In-Ga-Zn oxide (amorphous, 2:1:2 metal atomic ratio), hydroxyl's H at interstitial H (charge -1; with two electrons trapped on metals); HSE06 on r²SCAN geometries (remark: such values missed their lab check, which had only other elements; a learned potential made the glass; most sites may ionize in a larger cell; some sites aren't minima in HSE06; most sites include a lasting rearrangement of the glass; most sites are probably less stable than at charge +1); arithmetic mean of the ²H C_Q magnitudes at 16 sites: 0.231 MHz; minimum magnitude of the ²H quadrupolar coupling constant C_Q over 16 sites: 0.160 MHz; ²H nuclear quadrupole coupling constant C_Q (absolute value, maximum over 16 sites): 0.305 MHz; 1σ scatter of absolute ²H C_Q values over 16 sites: 0.050 MHz; magnitude of the ²H NQCC C_Q, 3-site average for O–H groups bound through O to 2 In and 1 Zn: 0.224 MHz; magnitude of the ²H NQCC C_Q, 3-site average for O–H groups bound through O to 1 In and 1 Zn: 0.238 MHz
clean NiAl(110), surface Al atom (bonded to 6 Ni and 4 Al, and to C of the adsorbate; level with the adsorbate-free surface's top heavy atom) beside reacted ZnMe2 (split into CH3Zn (on Al and Ni) and CH3 (on Al and Ni)), adsorbed at an areal density of 1.08/nm²; r²SCAN ΔSCF on r²SCAN+rVV10 geometries (remark: its lab check passed, but had no case like this; other products may be lower); Al 2p3/2 CLS relative to the substrate component: 0.29 eV; initial-state contribution to the Al 2p3/2 core-level shift relative to the substrate peak: 0.32 eV; ΔBE_final(Al 2p3/2) vs. substrate peak: -0.03 eV
3C-SiC (F-43m), Ni on Si's site; HSE06 hybrid DFT; Ni–C nearest-neighbour bond length for charge +2: 1.89 Å; off-centre displacement of the Ni atom at charge +2: 0.02 Å; Ni–C nearest-neighbour bond length for charge +1: 1.91 Å; off-centre displacement of the Ni atom at charge +1: 0.03 Å; Ni–C nearest-neighbour bond length for charge 0: 1.95 Å; off-centre displacement of the Ni atom at charge 0: 0.02 Å
CH3CHO adsorbed on Ir(211); detailed balance with unit sticking on RPBE//rev-vdW-DF2 (remark: the same calculation in rev-vdW-DF2 missed its lab check on binding energies); log10(k_d/s⁻¹) for desorption at 200 °C: 9.2; log10(k_d/s⁻¹) for desorption at 300 °C: 10.7; log10(k_d/s⁻¹) for desorption at 400 °C: 11.6
amorphous oxide of In and Zn in the atomic ratio 5:1, O atom (of a hydroxyl; neighbours In at 2.19 Å (which has 6 O), Zn at 2.24 Å (4 O), In at 2.27 Å (6 O); H at 0.991 Å; 0.99 Å from the defect) at interstitial H (charge -1; as a hydroxyl; nearest metals Zn at 2.1 Å, In at 2.5 Å, In at 2.5 Å, In at 2.6 Å and In at 3.2 Å); LAK ΔSCF on r²SCAN geometries (remark: a learned potential made the glass; it may ionize in a larger cell; metals trap two of the electrons, and in HSE06 such forms are almost never as stable as charge +1; without the cell's charged background, about 0.2 eV higher per unit of positive charge); O 1s core-level binding energy shift relative to the O average in the defect-free film: 1.65 eV
dititanium nitride (P4_2/mnm, No. 136), Cu impurity, element-rich limits at μ_i = μ_i(pure element) or where a vacancy formation energy reaches zero, other compounds neglected; RPBE on r²SCAN geometries (remark: the same calculation in r2SCAN missed its lab check); equilibrium E_a for Ti-vacancy-assisted diffusion from the ground-state site, Ti-rich: 5.46 eV; activation energy for Ti-vacancy-mediated diffusion at equilibrium under N-rich conditions, referenced to the most stable site: 3.48 eV
clean (110) facet of W, reaction MoOCl4 → MoOCl3* + Cl* at a full inhibitor layer of (dimethylamino)trimethylsilane (bound by SiMe3(NMe2) → SiC5H14N* + ½ H2; 2.0 per nm²), slab cell with a surface area of 1.48 nm²; r²SCAN+rVV10 (remark: not checked against measurements; the inhibitors move aside, over an unknown barrier); E_TS − E(separated reactants): -4.18 eV; surface reaction barrier starting from the adsorbed state: 0.56 eV
wurtzite GaN co-doped with Mg (16.7% of cation sites) and Zr (16.7% of cation sites), zero external stress, random alloy modelled by one Ga32Mg8Zr8N48 SQS, no domain walls; r2SCAN meta-GGA (remark: not checked against measurements); piezoelectric modulus e33: 1.71 C/m²; piezoelectric modulus e31: -0.49 C/m²; piezoelectric modulus e15: -0.26 C/m²; effective e31 of a clamped film: -1.24 C/m²